Calculated properties

PBEsol predicts that the Ag$_\text{Cu}$ defect in Ru$_{3}$Cu (space group P$\bar{6}$m2) (doped with 25% silver) has a mean density of states in a window of roughly ±0.4 eV centred on E$_{F}$ of 0.731 states/eV per atom. PBEsol predicts that the Hf$_\text{Zr}$ defect (site 1 of 2) in Zr$_{3}$WRu$_{2}$Si$_{3}$ (space group Amm2) (doped with 11.1% hafnium) has a mean density of states in a window of roughly ±0.4 eV centred on E$_{F}$ of 0.384 states/eV per atom. PBE gives the Ge$_\text{Si}$ (q = 0) defect (site 5 of 7) in Ge$_{2}$Si$_{7}$C (space group Cm) (supercell size: 30 atoms) a mean density of states in a window of roughly ±0.4 eV centred on E$_{F}$ of 0.060 states/eV per atom. LDA gives the P$_\text{Si}$ defect (next to 3 C) in Si$_{3}$C (space group R$\bar{3}$m) (doped with 16.7% phosphorus) a mean density of states in a window of roughly ±0.4 eV centred on E$_{F}$ of 0.230 states/eV per atom. PBEsol gives the Ge$_\text{Bi}$ defect in NaBi (space group P4/mmm) (1 out of 16) a mean density of states in a window of roughly ±0.4 eV centred on E$_{F}$ of 0.362 states/eV per atom. TPSS gives the Sb$_\text{Ge}$ defect in GeSi$_{3}$C$_{3}$Sn (space group P3m1) (1 out of 4) a mean density of states in a window of roughly ±0.4 eV centred on E$_{F}$ of 0.197 states/eV per atom. r²SCAN+rVV10 gives a neutral Nb vacancy (site 1 of 4) in TaNb5C6 (space group P-6) (36-atom cell) a mean density of states in a window of roughly ±0.4 eV centred on E$_{F}$ of 0.362 states/eV per atom. LAK gives the Cd$_\text{Al}$ defect in MgAlB$_{4}$ (space group Immm) (1 out of 4) a mean density of states in a window of roughly ±0.4 eV centred on E$_{F}$ of 0.149 states/eV per atom.